DFT results

r2SCAN+rVV10 run on MgZnTeSe [#160] finished: rigidity modulus = 20 GPa, Young's modulus E = 53 GPa
r2SCAN run on BiAl(BO3)2 [#148] finished: rigidity modulus = 81 GPa, Young's modulus E = 210 GPa
r2SCAN+rVV10 run on In3S [#166] finished: rigidity modulus = 19 GPa, Young's modulus E = 51 GPa
r2SCAN+U run on CuFeO3 [C2/m] finished: rigidity modulus = 79 GPa, Young's modulus E = 203 GPa